Calculated properties

| Compound | Symmetry | Case | Theory | Remark | Result |
|---|---|---|---|---|---|
| (0001) face of ruthenium with 25% of its hcp hollows filled by oxygen in a 2×2 superstructure | - | N atom (in H3N2; bonded to H and N, and to 2 Ru of the surface) of the adsorbed product of the step N2H4 → NHNH2* + H* (N2H4 dissociates at a bond to H), 0.99 nm⁻² coverage | r²SCAN ΔSCF on r²SCAN+rVV10 geometries | not checked against measurements; the product may have lower forms | N 1s XPS chemical shift vs. N bonded to 2 H and N in N2H4 vapor with the adsorbate-free substrate's work function added -1.43 eV; N 1s BE shift due to initial-state effects (reference: N attached to 2 H and one other N in an isolated N2H4 molecule, after addition of the work function of the surface without adsorbate) 2.93 eV; final-state contribution to the N 1s core-level shift relative to N bonded to 2 H and N in gas-phase N2H4 after adding the work function of the adsorbate-free surface -4.36 eV |
| SiO2 on Si3N4 | - | N atom (bonded to 4 Si at 1.82 to 1.89 Å; 4.4 Å from the defect's centre; 1.7 Å into the amorphous Si3N4 from the interface) at an O vacancy (charge +2; 1.4 Å into the amorphous SiO2 from the interface) in a stack | PBEsol ΔSCF on HSE06 geometries | atoms' shifts narrowly missed their lab check; one small model of the interface | XPS binding-energy shift of N 1s from the same atom's defect-free value 2.28 eV; initial-state N 1s binding energy shift relative to the same atom in the defect-free structure 2.44 eV; final-state component of the N 1s CLS vs. the same atom in the defect-free cell -0.16 eV |
| clean RuAl(110) slab | - | N atom (bonded to 2 C and Sn; one of 2 alike) of intact adsorbed Sn(NMe2)4, 1.00 nm⁻² coverage | RPBE ΔSCF on r²SCAN+rVV10 geometries | not checked against measurements; partly dissociated, with a bond stretched by over 18%; at best metastable, as a reacted form is lower | N 1s core-electron binding energy shift (ΔCEBE) relative to N attached to 2 C and one Sn in gaseous TDMASn, corrected by adding the work function of the surface without adsorbates -1.00 eV |
| surface-hydroxylated m-HfO2(-111) (2.3 OH_t and 2.3 OH_br per nm²) | - | N atom (bonded to 2 C and Zr; accepting an H bond from O; one of 2 alike) of intact adsorbed ZrCp(NMe2)3, 0.76 nm⁻² coverage | HSE06 ΔSCF on r²SCAN+rVV10 geometries | not checked against measurements | N 1s binding energy shift with respect to N bound to 2 C and one Zr in gas-phase CpZr(NMe2)3 0.25 eV |
| Al0.25Ga0.75N/Si3N4 heterostructure formed on the polar surfaces of Al0.25Ga0.75N | - | N atom (bonded to 2 Al at 1.89 to 1.92 Å and 2 Ga at 1.94 to 1.96 Å; 1.9 Å from the defect's centre; 1.3 Å into the Al0.25Ga0.75N from the interface at the metal face (0001) of Al0.25Ga0.75N) at an Al dangling bond (backed by three N) (charge 0; spin moment 1 μB; 0.7 Å into the Al0.25Ga0.75N from the interface at the metal face (0001) of Al0.25Ga0.75N) in a stack | PBEsol ΔSCF on HSE06 geometries | atoms' shifts narrowly missed their lab check; one small model of the interface; the mean of any spin-split line | XPS binding-energy shift of N 1s from the same atom's defect-free value -0.01 eV |
| α-cristobalite SiO2(101) with 4.9 Q³ silanols/nm² | - | N atom (in C9H27N3Sn; bonded to H, 2 C and Sn) of reacted Sn(iPr)(NMe2)3 (turned into C9H27N3Sn (with H2 from the slab, on O)), 0.61 nm⁻² coverage | PBEsol ΔSCF on r²SCAN+rVV10 geometries | not checked against measurements; other products may be lower | core-level N 1s binding-energy shift (relative to N bonded to 2 C and Sn in gaseous Sn(iPr)(NMe2)3) 2.95 eV |
| Al2O3 (amorphous, 7.2 surface OH per nm²) | - | N atom (bonded to 2 C and Si, and to Al of the surface) of intact adsorbed trimethyl(pyrrolidino)silane, 0.90 nm⁻² coverage | HSE06 ΔSCF on r²SCAN+rVV10 geometries | not checked against measurements; one small patch, and a learned potential made the glass; the surface is metastable, as it has a lower form; a bond of the surface opens | core-level N 1s binding-energy shift (relative to N bonded to 2 C and Si in gaseous SiMe3(NC4H8)) 1.47 eV |
| clean Cu(111) | - | N atom (bonded to 2 F, and to 2 Cu of the surface) of intact adsorbed NF2, 1.14 nm⁻² coverage | RPBE ΔSCF on r²SCAN+rVV10 geometries | not checked against measurements | N 1s BE shift from N with 3 bonded H neighbors in NH3 vapor (WF of the adsorbate-free surface added) -0.30 eV |
| wurtzite GaN | P63mc | O–Al defect pair (O_N–Al_Ga), charge +1, atom: N with 1 Al at 1.87 Å and 3 Ga at 1.96 to 1.97 Å, 1.9 Å from the defect | PBEsol ΔSCF on r²SCAN geometries | such values missed their lab check | N 1s core-electron binding energy shift (ΔCEBE) relative to the pristine lattice 0.31 eV |
| 4H-SiC | P63mc | N on C's site next to P on Si's site, 4H polytype, charge 0, on the C site with 4 Si at 1.88 to 1.90 Å and the Si site with 4 C at 1.88 to 1.89 Å, atom: N with 3 Si at 1.78 Å, part of the defect | r²SCAN ΔSCF | such values missed their lab check | N 1s core-level binding energy shift relative to substitutional N on the C site in charge state +1 -1.88 eV; initial-state contribution to the N 1s core-level shift relative to substitutional N on the C site in charge state +1 -2.08 eV; final-state screening term in ΔEB(N 1s) relative to N_C(q = +1) 0.20 eV |
| hydroxylated monoclinic ZrO2(-111), with 4.5 bridging OH per nm² | - | N atom (in C4H12NSi; bonded to 2 C and Si, and to Zr of the surface) of the adsorbed product of the step O-H* + SiH2(NEt2)2 → O-SiH2(NEt2)* + HNEt2, coverage 0.75 per nm² | r²SCAN ΔSCF on r²SCAN+rVV10 geometries | not checked against measurements; the product may have lower forms | core-level N 1s binding-energy shift (relative to N bonded to 2 C and Si in gaseous SiH2(NEt2)2) 0.01 eV; initial-state part of the N 1s shift (relative to N bonded to 2 C and Si in gaseous SiH2(NEt2)2) 1.22 eV; final-state (screening) part of the N 1s shift (relative to N bonded to 2 C and Si in gaseous SiH2(NEt2)2) -1.21 eV |
| β-Si3N4 | P63/m | Al on Si's site, charge -1, atom: N with 2 Si at 1.69 Å and 1 Al at 1.83 Å, 1.8 Å from the defect | r²SCAN ΔSCF | such values missed their lab check | N 1s BE shift referenced to the same crystallographic site in the pristine host -1.38 eV; N 1s binding energy minus its site-averaged value in the defect-free lattice -1.28 eV; initial-state component of the nitrogen 1s XPS chemical shift, referenced to the same crystallographic site in the defect-free host -1.41 eV; screening contribution to the N 1s binding-energy shift with respect to the corresponding site in the pristine crystal 0.03 eV |
| clean Rh(111) | - | N atom (bonded to 2 C and Si) of intact adsorbed SiH(NMe2)3, 1.01 nm⁻² coverage | r²SCAN ΔSCF on r²SCAN+rVV10 geometries | not checked against measurements; partly dissociated, with a bond stretched by over 18%; at best metastable, as a reacted form is lower | N 1s XPS chemical shift vs. gas-phase SiH[N(CH3)2]3 (N bonded to 2 C and Si) after adding the surface's pre-adsorption work function -0.76 eV; initial-state part of the N 1s shift (relative to N bonded to 2 C and Si in gaseous SiH(NMe2)3, after adding the adsorbate-free surface's work function) 1.17 eV; final-state (screening) part of the N 1s shift (relative to N bonded to 2 C and Si in gaseous SiH(NMe2)3, after adding the adsorbate-free surface's work function) -1.93 eV |
| TaN(001)/a-HfO2/TaN(001) stack with 4.8 extra O atoms per nm² | - | N atom (bonded to 6 Ta at 2.17 to 2.30 Å; 3.1 Å from the defect's centre; 2.2 Å into the electrode from the electrode's outer plane) at an N vacancy (4.4 Å into the electrode from the electrode's outer plane) in a stack | r²SCAN ΔSCF | atoms' shifts narrowly missed their lab check; one small model of the interface; the stack has a lower, rebuilt form | XPS binding-energy shift of N 1s from the same atom's defect-free value -0.17 eV |
| bare amorphous InGaZnO4 substrate | - | N atom (bonded to 2 C and In, and to Zn of the surface) of intact adsorbed In(NMe2)3, 0.86 nm⁻² coverage | HSE06 ΔSCF on r²SCAN+rVV10 geometries | not checked against measurements; one small patch, and a learned potential made the glass | core-level N 1s binding-energy shift (relative to N bonded to 2 C and In in gaseous In(NMe2)3) 1.25 eV |
| wurtzite AlN | P63mc | N–H defect pair (N_i–H_i), charge 0, atom: N with 1 H at 1.03 Å, 1 N at 1.46 Å and 2 Al at 1.81 to 1.87 Å, part of the defect | r²SCAN ΔSCF | such values missed their lab check | N 1s core-electron binding energy shift (ΔCEBE) relative to the pristine lattice 1.69 eV; initial-state N 1s binding-energy shift with respect to the pristine crystal 1.24 eV; final-state relaxation contribution to the N 1s BE shift from the perfect-lattice value 0.45 eV |